Computed values

## RbKBi4 (space group I-4m2)
r²SCAN+D3(BJ) results
average DOS within approximately ±0.4 eV of the Fermi level: 0.482 states/eV per atom

## niobium tungsten oxide (NbWO₄) (space group Cmmm, orthorhombic), V_W×, 24-atom simulation cell
DFT (LDA) results
average DOS within approximately ±0.4 eV of the Fermi level: 0.325 states/eV per atom